Simulation summary

Al2Si2Sr [P-3m1, trigonal] by PET-OMAD-S (machine-learned potential) → V/N 22.1 Å3/atom